First-principles data

At the r²SCAN level, In substituting for Si in ZnSiO3 (zinc metasilicate) (space group Pnma, No. 62) (25% In substitution) shows a net μ_spin per cell of 0.902 μ_B and a largest atomic spin magnetic moment of 0.223 μ_B.
According to HSE, a (0 1 0)-oriented Pd5Se surface (space group C2/m, No. 12) (d_slab = 6.5 Å) (remark: doubtful: it includes the strain energy of another functional's geometry) has a γ_surf of 0.96 J/m^2.
According to HSE12s+SOC, Ta3Cu2AuZn6 (space group Cmmm, No. 65) has a DOS near E_F (about ±0.4 eV) of 0.300 states/eV per atom.
According to rev-vdW-DF2, HfZr2Se3S3 (space group Cm, No. 8) has a V/N of 23.8 A^3/atom.
At the GGA-PBEsol level, a (1 1 0)-oriented MgAg2In surface (space group Fm-3m, No. 225) (d_slab = 4.7 Å) shows a γ_surf of 0.79 J/m^2.
According to GGA-PBEsol, the (010) surface of MoNiB2 (space group P21/m) (6.0 Å film) has an electron work function of 5.05 eV.
At the GGA-PBEsol level, a (11-20) thin film of Rb2K2BeAs2 (film thickness ~8 Å, plane indexed on the ordered lattice, Fe replacing the outermost Be atoms) shows an ionization potential of 2.62 eV.
At the PET-OMat-S (machine-learned potential) level, Bi substituting for Sn in UAu2Sn (space group R-3m, No. 166) (1/8 substitution) shows a substitutional energy of 0.57 eV.
According to MACE-MPA-0 (machine-learned potential), the neutral C vacancy (site 2 of 3) in Ti6Cr2C3N5 (space group P1, No. 1) (relative to the pure elements, supercell of 32 atoms) has an energy of formation of 1.17 eV.
At the r²SCAN level, a neutral Mn antisite on the Sc site in Sc2MnPt9 (space group P4/mmm, No. 123) (24-atom host supercell) shows a DOS near E_F (about ±0.4 eV) of 0.684 states/eV per atom, a spin polarisation near the Fermi level of 13.93 %, a net μ_spin per cell of 13.61 μ_B and a largest atomic spin magnetic moment of 4.072 μ_B.
According to r2SCAN+rVV10, AgSnCl3 (space group R-3) has an average electron effective mass of 0.67 mₑ.
At the r2SCAN+rVV10 level, a (11-20)-oriented Ru3Ir2Ni surface (space group P3m1, No. 156) (d_slab = 8.1 Å) (remark: doubtful: it includes the strain energy of another functional's geometry) shows a γ_surf of 3.68 J/m^2.